At the rVV10 level, MoCl6 [P-31m] (under 0.5 GPa) shows a volume of 23.9 Å³ per atom.
According to r2SCAN meta-GGA, SrCaO4 [C2/m] has a volume of 13.7 Å³ per atom.
According to r2SCAN meta-GGA, Li2PbGeS4 [I-42m] (under uniaxial strain of -1.2% in the [001] direction) has a volume of 20.8 Å³ per atom.
At the HSEsol level, Ta5Fe [P4/mmm] ((100) in-plane biaxial strain of +2.4%) shows a volume of 17.0 Å³ per atom.
According to DFT (PBEsol), Ba2CuAu [P63/mmc] has a volume of 36.0 Å³ per atom.
At the PET-OMAD-S+D3(BJ) (machine-learned potential) level, B1 baria ((110) in-plane biaxial strain of +1%) shows a volume of 20.6 Å³ per atom.
At the DFT (PBEsol) level, BaAg2SnS3Se [P1] shows a volume of 25.0 Å³ per atom.
According to PET-OMAD-S (machine-learned potential), Mg6SSe2Te3 [Pm] has a volume of 28.8 Å³ per atom.
According to PET-MAD-S 1.6 (machine-learned potential), Rb2Mg2PBi [P4mm] has a volume of 30.9 Å³ per atom.
According to DFT (PBEsol), Al7P2As2Sb3 [R3m] has a volume of 24.7 Å³ per atom.
At the GAM level, Ti2Au2CuZnAl2 [P-4m2] shows a volume of 16.0 Å³ per atom.
At the OFR2 level, V5Mo [P-3m1] ((0001) in-plane biaxial strain of +2.4%) shows a volume of 13.6 Å³ per atom.
At the DFT (PBEsol) level, Mg2Zn2S3Te [Amm2] shows a volume of 23.0 Å³ per atom.
According to DFT (PBEsol), Sc2PtAg [P4/mmm] has a volume of 18.3 Å³ per atom.
According to EAM (force field), Fe2Pd [Fd-3m] has a volume of 12.8 Å³ per atom.
According to HSE06 hybrid DFT, Pb4SeTe3 [Pmmm] has a volume of 33.3 Å³ per atom.